Computed values

We ran DFT-r2SCAN on a Zn atom (bonded to 5 O; 3.66 Å from the defect) at an O vacancy (charge +2; the missing O was bonded to 2 In and 1 Zn; nearest metals In at 2.2 Å, In at 2.4 Å, Zn at 2.6 Å, Zn at 3.7 Å and Zn at 3.7 Å) in low-density non-crystalline InGaZnO$_4$ (mass density 5.53 g/cm³) (remark: such values missed their lab check; a learned potential made the glass; the sign means little, as η is near 1) and found that its quadrupole coupling C_Q of ⁶⁷Zn is 11.2 MHz and its field-gradient asymmetry η is 0.96.